formula; symmetry; functional; calculated bandgap energy [eV]; measured
Ca3Au2O4; No. 12; HSE06; 3.49; -
Rb2Li3CuSeS2; No. 12; HSE06; 2.27; -
SrMo4Re2Se8; P-1; HSE06; 1.73; -
Al7CrTa16O48; No. 65; r2SCAN; 0.33; -
La3Bi5O8I4Cl4; No. 25; HSE06; 2.35; -
K2La4O4Te3; No. 139; r2SCAN; 2.39; -
Hg2(HF)(OH)2F2; No. 4; DD-r2SCANH with spin-orbit coupling; 4.53; -
(NH4)3CuAl4(NH3)F16; P1; HSE06; 5.00; -
Y2Mo3O12; No. 15; HSE06; 4.63; Y2Mo3O12 (phase not stated): optical gap = 4.1 eV (undoped, sol-gel sample, absorbs water, optical absorption)
CaHg2Cd2O4(OH)Cl; No. 186; HSE06+D3; 2.17; -
Li10PbHg5Sn4Te20; No. 23; HSE06; 1.02; -
Mg8B12O25Te; No. 215; HSE06; 5.15; -